Formula, Space group, Method, Result
Sc2TeS2, #43, DFT-HSE06, computed VBM–CBM gap 1.30 eV
Mg24IrN15(0001) slab, #148, DFT-r2SCAN, surface formation energy 1.14 J/m^2
Zr3C2Te(0001) slab, #194, DFT-r2SCAN, work function φ 4.69 eV
Mg3W2O10, Pbcn, DFT-r2SCAN, E_f -2.38 eV per atom